Computed values

Formula & System & Functional & Remark & Nuclear quadrupole coupling constant C_Q of ¹⁷O [MHz] \\
\hline
low-density amorphous InGaZnO$_{4}$ (5.24 g/cm³) & O atom (bonded to 2 In and 1 Zn at 2.00 to 2.08 Å), quenched structure 8, no defects & r²SCAN with semicore states & such values missed their lab check; a learned potential made the glass & 6.01 \\